Q: What does DFT-HSE06 give for LuAlO3 (No. 62)?
A: The calculated band gap is 7.73 eV.

Q: What does mTASK give for GaAl2BN4 (I-4)?
A: The calculated band gap is 4.54 eV.

Q: What does DFT-HSE06 give for a (110)-oriented La8PtAu2 surface (No. 12) (5.0 Å film)?
A: The calculated band gap is 0.00 eV.

Task: estimate the optPBE-vdW result for Pb3Sn2S3Se2 (No. 107).
Answer: calculated band gap 0.31 eV

Q: What does HISS give for a sheet of Sn3ZnO4 (Amm2) (1 layer)?
A: The calculated band gap is 3.77 eV.

Task: estimate the DFT-HSE06 result for BaPdSe2 (No. 63).
Answer: calculated band gap 1.16 eV

Task: estimate the DFT-PBEsol result for LaCdInGaAl4 (No. 99).
Answer: calculated band gap 0.00 eV

Q: What does HSE06@PBE give for SnZnSSe (R3m)?
A: The calculated band gap is 1.39 eV.

Task: estimate the HSE12s result for the (100) surface of Cs2OsCl5Br (I4mm) (14.6 Å film).
Answer: calculated band gap 1.63 eV

Q: What does HISS give for Sc8RuPtPd4Zn2 (No. 12)?
A: The calculated band gap is 0.00 eV.

Q: What does HISS give for a (100)-oriented film of AgNiO2 (about 10 Å thick (on the ordered crystal's own axes), with Se for the outermost O)?
A: The calculated band gap is 0.00 eV.

Q: What does DFT-r2SCAN give for a (100)-oriented Ba2ZnBi2 surface (No. 36) (7.3 Å film)?
A: The calculated band gap is 0.65 eV.

Q: What does r²SCAN-L give for Ag2ZnSnS4 (No. 26)?
A: The calculated band gap is 0.39 eV.

Q: What does HSEsol give for the (0001) surface of MgNi2Cu3 (R-3m) (6.3 Å film)?
A: The calculated band gap is 0.00 eV.

Q: What does BEEF-vdW give for Sr2Zn4GeSi3 (No. 115)?
A: The calculated band gap is 0.00 eV.

Q: What does HISS give for a (101)-oriented ordered NbW0.8Mo0.2 surface (No. 123) (6.3 Å film)?
A: The calculated band gap is 0.00 eV.

Q: What does DFT-HSE06 give for a (100)-oriented film of Rh2AgSn2 (about 11 Å thick (on the ordered crystal's own axes))?
A: The calculated band gap is 0.00 eV.

Q: What does DFT-HSE06 give for a (110)-oriented Ti2TaBi surface (No. 123) (12.3 Å film)?
A: The calculated band gap is 0.00 eV.

Q: What does DFT-PBEsol give for the (11-20) surface of CoAuAgSn2 (P3m1) (4.3 Å film)?
A: The calculated band gap is 0.00 eV.

Measurements on bulk Ni2Si (Pnma) find a band gap of 0 eV (metallic, no gap).
Q: What does HSEsol give for a (010)-oriented Ni2Si surface (No. 59) (9.4 Å film)?
A: The calculated band gap is 0.00 eV.

Task: estimate the DFT (LDA) result for Ti3GaN (No. 127).
Answer: calculated band gap 0.00 eV

Task: estimate the DFT-HSE06 result for a (110)-oriented TiTaWAl surface (No. 99) (4.6 Å film).
Answer: calculated band gap 0.00 eV

Q: What does DFT-HSE06 give for a (10-10)-oriented film of Be3N2 (about 7 Å thick)?
A: The calculated band gap is 3.86 eV.

Q: What does DFT-r2SCAN give for a (11-20)-oriented HfCuZn surface (No. 187) (8.6 Å film)?
A: The calculated band gap is 0.00 eV.

Task: estimate the r²SCANh result for InAl3Sb2As2 (No. 1).
Answer: calculated band gap 1.29 eV

Task: estimate the DFT-HSE06 result for a (110)-oriented Ag5Ga4 surface (No. 139) (7.0 Å film).
Answer: calculated band gap 0.00 eV

Task: estimate the DFT-r2SCAN result for Ba2Mg6In (C2/m).
Answer: calculated band gap 0.00 eV

Task: estimate the DFT-HSE06 result for TlGa3S4 (No. 97).
Answer: calculated band gap 0.89 eV

Q: What does DFT-HSE06 give for a (101)-oriented Ti6CBi2 surface (No. 139) (14.5 Å film)?
A: The calculated band gap is 0.00 eV.

Task: estimate the DFT-HSE06 result for Co3Cu4Ni (No. 6).
Answer: calculated band gap 0.00 eV

Experiment gives bulk VO2 (monoclinic) a band gap of 0.7 eV (semiconducting phase below 67 C).
Q: What does DFT-HSE06 give for a (100)-oriented VO2 surface (No. 87) (15.0 Å film) (remark: doubtful)?
A: The calculated band gap is 0.35 eV.

Task: estimate the DFT-HSE06 result for a (10-11)-oriented Ta6Zn7 surface (No. 166) (8.5 Å film).
Answer: calculated band gap 0.00 eV